Computed values

[r²SCAN] low-density amorphous structure of InGaZnO4 at 5.24 grams per cubic centimetre, O atom (bonded to 1 Ga and 2 Zn; 2.36 Å from the defect) at interstitial H (charge +1; as a hydroxyl; nearest metals Zn at 2.6 Å, In at 2.6 Å, In at 2.7 Å, Zn at 2.9 Å and Zn at 3.1 Å) (remark: such values missed their lab check; a learned potential made the glass): ¹⁷O NMR quadrupolar coupling parameter C_Q = 4.90 MHz, η_Q = 0.55
[LAK on r²SCAN geometries] amorphous phase of In-Ga-Zn-O with 1:2:1 cation stoichiometry, O atom (bonded to 1 In, 2 Ga and 1 Zn; 3.10 Å from the defect) at an O vacancy holding one H (charge +1; as H on metal; the missing O was bonded to 1 In, 2 Ga and 1 Zn; nearest metals Ga at 1.8 Å, In at 2.0 Å, Ga at 2.5 Å, Zn at 2.6 Å and Ga at 3.7 Å) (remark: such values missed their lab check; a learned potential made the glass): ¹⁷O NMR quadrupolar coupling parameter C_Q = 1.80 MHz
[HSE06 on r²SCAN geometries] amorphous phase of In-Ga-Zn-O with 1:1:2 cation stoichiometry, O atom (bonded to 4 Zn; 2.90 Å from the defect) at an O vacancy holding one H (charge +1; as H on metal; the missing O was bonded to 1 In, 1 Ga and 2 Zn; nearest metals Zn at 2.0 Å, Zn at 2.0 Å, In at 2.2 Å, Ga at 2.5 Å and Zn at 3.4 Å) (remark: such values missed their lab check; a learned potential made the glass): ¹⁷O NMR quadrupolar coupling parameter C_Q = 3.04 MHz
[HSE06 on r²SCAN geometries] amorphous phase of In-Ga-Zn-O with 1:3:2 cation stoichiometry, O atom (bonded to 2 In and 1 Ga; 2.98 Å from the defect) at an O vacancy (charge +2; the missing O was bonded to 1 In, 1 Ga and 1 Zn; nearest metals Zn at 2.4 Å, In at 2.5 Å, Ga at 2.8 Å, Zn at 3.1 Å and Zn at 3.3 Å) (remark: such values missed their lab check; a learned potential made the glass; the sign means little, as η is near 1): ¹⁷O NMR quadrupolar coupling parameter C_Q = -5.98 MHz
[r²SCAN] amorphous phase of In-Ga-Zn-O with 5:1:6 cation stoichiometry, O atom (bonded to 1 In, 2 Ga and 1 Zn; 2.88 Å from the defect) at an O vacancy holding one H (charge -1; as H on metal; the missing O was bonded to 1 In, 1 Ga and 1 Zn; nearest metals Ga at 1.8 Å, Zn at 2.1 Å, In at 2.7 Å, In at 3.0 Å and Zn at 3.0 Å) (remark: such values missed their lab check; a learned potential made the glass; it may ionize in a larger cell; metals trap two of the electrons, and in HSE06 such forms are almost never as stable as charge +1; includes a lasting rearrangement of the glass): ¹⁷O NMR quadrupolar coupling parameter C_Q = 2.87 MHz, η_Q = 0.43
[r²SCAN] amorphous phase of In-Ga-Zn-O with 10:1:1 cation stoichiometry, O atom (bonded to 4 In at 2.14 to 2.40 Å), quenched structure 2, no defects (remark: such values missed their lab check; a learned potential made the glass): ¹⁷O NMR quadrupolar coupling parameter C_Q = 3.70 MHz, η_Q = 0.52
[HSE06 on r²SCAN geometries] amorphous phase of In-Ga-Zn-O with 2:1:2 cation stoichiometry, O atom (bonded to 1 In, 1 Ga and 1 Zn; 3.71 Å from the defect) at an O vacancy (charge 0; the missing O was bonded to 3 In; nearest metals In at 1.8 Å, In at 1.9 Å, In at 2.5 Å, In at 3.2 Å and Zn at 3.5 Å) (remark: such values missed their lab check; a learned potential made the glass): ¹⁷O NMR quadrupolar coupling parameter C_Q = 4.04 MHz
[r²SCAN with semicore states] amorphous phase of In-Ga-Zn-O with 2:2:1 cation stoichiometry, O atom (bonded to 1 In, 1 Ga and 1 Zn at 1.84 to 2.05 Å) (the higher in coupling of 2 such), quenched structure 6, no defects (remark: such values missed their lab check; a learned potential made the glass): ¹⁷O NMR quadrupolar coupling parameter C_Q = 5.44 MHz